DFT results

compound  system  method  remark  result
Cl-terminated monoclinic HfO$_2$($\bar{1}$11) (2.3 terminal and 6.9 bridging Cl nm⁻²)  reaction Cl* + RuO4 → RuO4Cl* (bound by one of its O in the place of that Cl), cell footprint 1.31 nm², gas pressure set to 10 Pa  transition-state theory on r2SCAN+rVV10  this method missed its lab check on sticking probabilities; includes the strain of a crowded layer; the product can fall back, so it assumes a further step that takes 1 s  base-10 logarithm of the per-site net rate in s⁻¹ at 150 °C, assuming no competing reactions -20.1; base-10 logarithm of the per-site net rate in s⁻¹ at 250 °C, assuming no competing reactions -18.6; base-10 logarithm of the per-site net rate in s⁻¹ at 350 °C, assuming no competing reactions -17.6; base-10 logarithm of the per-site net rate in s⁻¹ at 450 °C, assuming no competing reactions -16.8
clean TiN(100)  tricarbonyl(cycloheptatriene)molybdenum adsorbed on a full inhibitor layer of trimethoxy(propyl)silane (bound by Si(nPr)(OMe)3 → SiC5H13O2* + CH3O*; 1.7 per nm²), less one molecule per cell,, cell footprint 1.78 nm², gas pressure set to 10 Pa  transition-state theory on optB88-vdW//r2SCAN+rVV10  not checked against measurements; with estimated vibrations  log10(θ) at adsorption-desorption equilibrium for the intact molecule, 250 °C, reactions ignored 0.0